First-principles data

H2P2ZrO6, F substituting for O in a sheet, 1 in 18; HISS (remark: doubtful); conduction band minimum below the vacuum level: 0.99 eV
monoclinic Ga2AlAs3 (100) [C2, #5], film thickness 18.0 Å; rSCAN; conduction band minimum below the vacuum level: 4.11 eV
trigonal MgBe2N2 (10-11) [P-3m1, #164], film thickness 13.6 Å; WC; conduction band minimum below the vacuum level: 1.17 eV
trigonal SrMnTeO6 (11-20) [P312, #149], film thickness 5.1 Å; HSE12; conduction band minimum below the vacuum level: 4.53 eV
trigonal diindium sulfide (In2S) [P31m, #157], (10-10) surface plane, film thickness 5.7 Å; r2SCAN meta-GGA; conduction band minimum below the vacuum level: 3.52 eV
AgZnVO4, thin (100)-oriented layer, thickness of about 8 Å, with substitution of the outermost O by Se; DFT (PBEsol); conduction band minimum below the vacuum level: 4.21 eV
orthorhombic LiCaSb (001) [Pnma, #62], film thickness 4.1 Å; r2SCAN meta-GGA; conduction band minimum below the vacuum level: 1.83 eV
SnO2 [Pnma], (001) surface, 11.3 Å film; r2SCAN meta-GGA; conduction band minimum below the vacuum level: 6.43 eV [expt.: SnO2 (P42/mnm): electron affinity 4.5 eV]